DFT results

An ordered alloy with Ru substituting for 1 of 16 W atoms in W (#229) (W15Ru (Pm-3m), neutral cell, [100] uniaxial tension with lateral and shear stresses relaxed) was studied in r2SCAN meta-GGA, where its bond length d of the most stretched W–W pair at a tensile strain of 12.5% equals 3.604 angstrom, its bond length d of the most stretched W–W pair at a tensile strain of 13.4% equals 3.626 angstrom, its bond length d of the most stretched W–W pair at a tensile strain of 15% equals 3.661 angstrom and its bond length d of the most stretched W–W pair at a tensile strain of 17.5% equals 3.698 angstrom.